DFT results

Task: estimate the r²SCAN+rVV10 result for the etch step (*O)2(*S)SiF + HF(g) + HF(g) → (*O)(*S)SiF2 + *OH + HF(g) (HF breaking the Si-O back bond, with a second HF as the proton's relay; S in place of one of the site's O neighbours) on hydroxylated α-cristobalite SiO2(101) with 4.9 single silanols per nm² (1.63 nm² cell) (remark: not checked against measurements).
Answer: pre-reaction coadsorption energy of both molecules, negative when bound -1.36 eV, reaction energy from the separated reactants to the separated products 0.09 eV, reaction energy from the separated reactants to the separated products, at the best site found -0.34 eV and ΔE from separated reactants to adsorbed products, prior to desorption -0.56 eV

Task: estimate the r²SCAN result for an O atom (bonded to 2 Ga and 1 Zn at 1.86 to 1.97 Å) in InGaZnO4 quenched into the amorphous state at 270 K ps⁻¹ (defect-free, quenched sample 4) (remark: such values missed their lab check; a learned potential made the glass).
Answer: ¹⁷O QCC (C_Q) 4.63 MHz and η (EFG) 0.19